{"compound": "ordered Mg0.375Zn0.625Te", "space_group": "No. 8", "method": "DFT-PBEsol", "electron effective mass [m_e]": 0.11}